- Ta3CdN (Cmcm): SOGGA11 theoretical band gap E<sub>g</sub> 0.00 eV
- CSi<sub>5</sub> (C222), (010) in-plane biaxial strain of +4.5%, no out-of-plane cell relaxation: M05-2X theoretical band gap E<sub>g</sub> 2.53 eV
- SnPb<sub>4</sub>S<sub>2</sub>Te<sub>3</sub> (I4mm): HSE06 theoretical band gap E<sub>g</sub> 0.43 eV
- SrPbPBr (Pmm2): HISS theoretical band gap E<sub>g</sub> 0.90 eV
- MgIn<sub>2</sub>CdCl<sub>6</sub> (R3): WC+SOC theoretical band gap E<sub>g</sub> 2.30 eV
- Sc5In2N7 (C2/m), C2/m order with 48% unlike pairs: r2SCAN+rVV10 theoretical band gap E<sub>g</sub> 1.37 eV
- FeSeO<sub>4</sub> (Cmcm): HSE06 (remark: not the ground state; doubtful: it relaxed to a cell whose proportions differ from the given one's by over 8%) theoretical band gap E<sub>g</sub> 0.00 eV
- MgVO<sub>3</sub> (Cmcm), under biaxial strain of -1% in the (010) plane: HSE06 theoretical band gap E<sub>g</sub> 3.91 eV
- MgLa2CrO6 (R-3), -1.6% biaxial strain in the (0001) plane: PBEsol theoretical band gap E<sub>g</sub> 0.00 eV
- CdGd<sub>3</sub>O (R-3m), -3% [0001] uniaxial strain, lateral dimensions fixed: HISS theoretical band gap E<sub>g</sub> 0.00 eV
- HSbTe<sub>2</sub> (C2/m): HSE06+D3 theoretical band gap E<sub>g</sub> 0.65 eV
- ZrNb3Se8 (R-3m), +2.4% biaxial strain in the (0001) plane: HSE06 theoretical band gap E<sub>g</sub> 0.00 eV